Formula, Symmetry, System, Method, Result
CaY14HfON15, Imm2, -, r2SCAN+rVV10, surface energy γ of the lowest-energy face in its most stable termination 1.89 J/m^2
Sc3CO2, Fddd, -, r²SCAN, surface energy γ of the lowest-energy face in its most stable termination 1.35 J/m^2
In3Pt6Ca13Ba2, C2/m, -, r²SCAN, surface energy γ of the lowest-energy face in its most stable termination 0.41 J/m^2; electron work function for the energetically most favorable surface orientation and termination 1.98 eV
Mo14K4N21, P-6, -, r²SCAN, surface energy γ of the lowest-energy face in its most stable termination 0.49 J/m^2
IrLa4P2F2, R-3m, -, r²SCAN, surface energy γ of the lowest-energy face in its most stable termination 0.28 J/m^2; electron work function for the energetically most favorable surface orientation and termination 2.54 eV
ReCa9O9, P4/nmm, -, r²SCAN, surface energy γ of the lowest-energy face in its most stable termination 0.77 J/m^2; electron work function for the energetically most favorable surface orientation and termination 1.15 eV
KHf8B18, P6/mmm, -, r²SCAN, surface energy γ of the lowest-energy face in its most stable termination 0.65 J/m^2; electron work function for the energetically most favorable surface orientation and termination 2.30 eV
Hf2YN3, P-3m1, -, r²SCAN, surface energy γ of the lowest-energy face in its most stable termination 1.54 J/m^2; electron work function for the energetically most favorable surface orientation and termination 1.77 eV
AlTi2B6, P6/mmm, element: Al, r²SCAN, surface energy γ of the lowest-energy face in its most stable termination 1.32 J/m^2; electron work function for the energetically most favorable surface orientation and termination 4.54 eV; top-view Al coverage of the most stable facet 98 %
SrCaNi2B2N2, Pmma, -, r2SCAN+rVV10, surface energy γ of the lowest-energy face in its most stable termination 0.76 J/m^2; electron work function for the energetically most favorable surface orientation and termination 1.68 eV
Sn3IrY5, Pnma, element: Ir, r²SCAN, surface energy γ of the lowest-energy face in its most stable termination 1.04 J/m^2; electron work function for the energetically most favorable surface orientation and termination 4.71 eV; top-view Ir coverage of the most stable facet 13 %
Nb12Ba4O19, I4/mmm, -, r²SCAN, surface energy γ of the lowest-energy face in its most stable termination 0.61 J/m^2; electron work function for the energetically most favorable surface orientation and termination 1.10 eV
Pt4Y2LaBa, Pmmn, -, r²SCAN, surface energy γ of the lowest-energy face in its most stable termination 0.26 J/m^2; electron work function for the energetically most favorable surface orientation and termination 1.78 eV
BaZr6C3O6, P-31m, -, PBEsol, surface energy γ of the lowest-energy face in its most stable termination 0.59 J/m^2
ZnW8Si, P4/nmm, element: Si, r²SCAN, surface energy γ of the lowest-energy face in its most stable termination 0.94 J/m^2; electron work function for the energetically most favorable surface orientation and termination 4.32 eV; top-view Si coverage of the most stable facet 0.00 %
Sc3CsTe4, R-3m, -, r²SCAN, surface energy γ of the lowest-energy face in its most stable termination 0.33 J/m^2; electron work function for the energetically most favorable surface orientation and termination 1.76 eV
AlCu8, P-31m, element: Al, r²SCAN, surface energy γ of the lowest-energy face in its most stable termination 1.02 J/m^2; electron work function for the energetically most favorable surface orientation and termination 4.78 eV; top-view Al coverage of the most stable facet 34 %
Bi2Tc6Zr8SrBa, Pmma, -, r²SCAN, surface energy γ of the lowest-energy face in its most stable termination 0.27 J/m^2
Sc2N, R-3m, -, r²SCAN, surface energy γ of the lowest-energy face in its most stable termination 1.48 J/m^2; electron work function for the energetically most favorable surface orientation and termination 4.30 eV
SrNiBN, P4/nmm, -, r2SCAN+rVV10, surface energy γ of the lowest-energy face in its most stable termination 0.70 J/m^2; electron work function for the energetically most favorable surface orientation and termination 1.84 eV
Zn4Pd6Rh4CsAs4, I4/mmm, -, r2SCAN+rVV10, surface energy γ of the lowest-energy face in its most stable termination 0.48 J/m^2; electron work function for the energetically most favorable surface orientation and termination 1.00 eV
In2Tl2Ca2N, P-3m1, -, r²SCAN, surface energy γ of the lowest-energy face in its most stable termination 0.17 J/m^2; electron work function for the energetically most favorable surface orientation and termination 3.65 eV
BaLaTh2Sb3Te, P4/mmm, -, r²SCAN, surface energy γ of the lowest-energy face in its most stable termination 0.33 J/m^2; electron work function for the energetically most favorable surface orientation and termination 1.84 eV
La3KTe4, R-3m, -, r²SCAN, surface energy γ of the lowest-energy face in its most stable termination 0.39 J/m^2; electron work function for the energetically most favorable surface orientation and termination 0.91 eV
Al6AgLa11B60, P4/mmm, -, r²SCAN, surface energy γ of the lowest-energy face in its most stable termination 0.75 J/m^2; electron work function for the energetically most favorable surface orientation and termination 4.40 eV; top-view Al coverage of the most stable facet 76 %
Sc5SiTe5, C2/m, -, r2SCAN+rVV10, surface energy γ of the lowest-energy face in its most stable termination 0.54 J/m^2; electron work function for the energetically most favorable surface orientation and termination 4.08 eV
Ta4Ba3O12, P4/mmm, -, r²SCAN, surface energy γ of the lowest-energy face in its most stable termination 0.51 J/m^2; electron work function for the energetically most favorable surface orientation and termination 1.36 eV
Sc8C4N, R-3m, -, r²SCAN, surface energy γ of the lowest-energy face in its most stable termination 1.01 J/m^2; electron work function for the energetically most favorable surface orientation and termination 4.20 eV
FeCo5Ga4, P4/mmm, -, r²SCAN, surface energy γ of the lowest-energy face in its most stable termination 1.55 J/m^2; electron work function for the energetically most favorable surface orientation and termination 4.82 eV
Zr3Sr2N5, P21/m, -, r²SCAN, surface energy γ of the lowest-energy face in its most stable termination 0.86 J/m^2; electron work function for the energetically most favorable surface orientation and termination 1.67 eV
Sc3Te3Se, I4132, -, r2SCAN+rVV10, surface energy γ of the lowest-energy face in its most stable termination 0.53 J/m^2; electron work function for the energetically most favorable surface orientation and termination 4.09 eV
Cs2Ba4Sc22Ge6N17, I4/mmm, -, r²SCAN, surface energy γ of the lowest-energy face in its most stable termination 0.05 J/m^2; electron work function for the energetically most favorable surface orientation and termination 0.89 eV